Calculated properties

With r2SCAN, we obtain for a neutral As-site vacancy in As2 Ba2 O1 Zn2 (space group P6_3/mmc) (arsenic chemical potential at its upper limit) a formation energy of the unrelaxed defect of 3.68 eV. With r²SCAN+rVV10, we obtain for AsP (space group P3m1) an energy per unit area required to peel a layer from the bulk of 16.2 meV/Å², an exfoliation energy of 83 meV/atom, a vacuum level shift ΔE_vac across the layer of 0.47 eV and a layer thickness between outermost atomic planes of 1.30 angstrom. With r²SCAN with HSE06 band edges, we obtain for N substituting for S in chalcopyrite silver thiogallate (space group I-42d) a (0/-) defect level above the top of the valence band of 0.75 eV and a (0/-) defect level below the bottom of the conduction band of 1.50 eV. Calculations on the (100) surface plane of Zr3ZnIn2 intermetallic (space group P4/mmm) (terminated by 3 Zr over ZnIn2 and, on the other side, terminated by ZnIn2 over 3 Zr) with r2SCAN yield a surface energy γ̄ (mean of top and bottom surfaces) of 1.72 J/m² and a mean tensile surface stress averaged over in-plane directions of 1.2 N/m. Calculations on a defect pair of Sr substituting for La and Si substituting for La in A-lanthana with PBE0 (remark: the host may rearrange around Si_La–Sr_La(+2); the host may rearrange around Sr_La(+1)) yield a binding energy E_b (energy cost of separating the pair) for (Si_{La}-Sr_{La})²⁺ formed from Si_{La}⁺ + Sr_{La}⁺ of 0.86 eV. With r²SCAN+rVV10 with HSE06 band edges, we obtain for an interstitial W atom in galena (lead(II) sulfide) (remark: further charges may be stable) a no. of unpaired e⁻ (charge +6) of 0.00, a no. of unpaired e⁻ (charge +5) of 1 and a no. of unpaired e⁻ (charge +4) of 2. With r2SCAN, we obtain for the (110) surface plane of palladium arsenide Pd3As (space group I-4) (terminated by 2 Pd over PdAs) an electron work function of 4.80 eV. With r²SCAN with HSE06 band edges, we obtain for vanadium substituting for Ho in C1 Ho2 N6 Si4 (space group P2_1/c) (Wyckoff position 4e at (0.16, 0.09, 0.42)) a zero-phonon line (ZPL) for hole capture at q = -1 of 2.36 eV, a Franck-Condon shift d_FC for capture of a hole by a center of charge -1 of 0.72 eV, a ⟨ħω⟩ (h⁺ capture, initial q = -1) of 68 meV, a lower limit on the Huang–Rhys factor for hole capture by a center of charge -1 of 10.5, a classical NMP hole-capture barrier (initial charge state -1) of 0.94 eV and an emission peak energy for radiative hole capture in charge state -1 of 1.64 eV.